Calculated properties

We ran r²SCAN on r²SCAN+rVV10 geometries on a surface Cu atom (bonded to 8 Cu, and to P of the adsorbate; 0.1 Å above the adsorbate-free surface's top heavy atom) beside intact adsorbed PH3 on adsorbate-free Cu (100) facet (adsorbed at an areal density of 0.99/nm²) and found that its Bader charge on Cu in the ground state is 0.04 e and its q_Bader(Cu) with the core hole (hole charge included) is 0.53 e.